Calculated properties

CsTl(HF2)2 in I422 by r2SCAN => calculated least direct gap 6.15 eV, calculated band gap with spin-orbit coupling 5.11 eV
CaLa2NbO6 in R-3 by r2SCAN => site moments (La) 0.04 μB, site moments (Nb) 0.38 μB
vanadium pentoxide in P21/c by r2SCAN => r2SCAN gap without the coupling 2.08 eV [experiment: V2O5 (orthorhombic, Pmmn): optical gap = 2.2 eV (single crystal, optical absorption edge)]
Ti10Ga3As3 in P-62m by r2SCAN => field gradient Vzz (Ga) 6.59 ×10²¹ V/m², field gradient's asymmetry (Ga) 0.66, quadrupole coupling size (Ga) 27.2 MHz, highest NQR line (Ga) 14.6 MHz, field gradient Vzz (As) 6.97 ×10²¹ V/m², field gradient's asymmetry (As) 0.79
Y3Ni4B4N3 in I4/mmm by r2SCAN => nearest neighbours (B–N) 1.45 Å, nearest neighbours (Ni–B) 2.08 Å, nearest neighbours (Y–N) 2.36 Å
LiBaRh2As2 in P-3m1 by r2SCAN => reflectance (450 nm) 36 %, reflectance (550 nm) 49 %, reflectance (633 nm) 46 %, reflectance (650 nm) 45 %
Ba2Pu3O8 in C2/m by r2SCAN => effective density of valence states at 300 K 2.6e+20 per cm³, distance to the next valence band of its spin 0.03 eV, distance to the valence top of the other spin 2.19 eV
Ta3CrB8 in P6/mmm by r2SCAN => largest spin moment within a sphere 2.42 μB